DFT (LDA) predicts that Co3Fe3Si2 (R3m, No. 160) (-0.5% equibiaxial strain in (0001)) has a lattice parameter a of 3.860 Å, a c-axis length of 19.08 Å, a ρ_calc of 8.102 g/cm^3, a mean NN distance of 2.357 Å, a shortest bond length from Co to its first coordination sphere of 2.351 Å and a maximum distance from Co to its first-shell neighbors of 2.405 Å.
PBE+D3(BJ) predicts that NbLiO2 (P3m1, No. 156) has a lattice parameter a of 2.887 Å, a c-axis length of 21.56 Å, a ρ_calc of 5.625 g/cm^3, a mean NN distance of 2.060 Å, a shortest bond length from O to its first coordination sphere of 1.921 Å and a maximum distance from O to its first-shell neighbors of 2.153 Å.